{"formula": "(2×1)-reconstructed Si(100) with each dimer atom capped by a single H compared with amorphous SiO2 bearing 4.1 OH/nm²", "case": "initial uptake of HfCl4 after the inhibitor (dimethylamino)trimethylsilane (100 Pa; a layer with a one-molecule gap in each cell wherever it stays), precursor partial pressure 10 Pa", "xc": "transition-state theory on rev-vdW-DF2//r²SCAN+rVV10 (no better than guessing on published processes)", "remark": "this method missed its lab check on sticking probabilities; first steps on ideal surfaces, not a film's selectivity; one patch of a glass that a learned potential made; the limits are for a further step that takes 1 s or no time; the slab has a lower form; this approach missed its lab check on selectivity; uptake on SiO2 may be too high", "lower bound of the common logarithm of the H-terminated Si to SiO2 uptake-rate ratio at T = 150 °C": -16.6, "lower bound of the common logarithm of the H-terminated Si to SiO2 uptake-rate ratio at T = 250 °C": -13.4, "upper limit of log10 selectivity (ratio of uptake rates) for H-terminated Si over SiO2 at 150 °C": -10.4, "upper limit of log10 selectivity (ratio of uptake rates) for H-terminated Si over SiO2 at 250 °C": -8.4}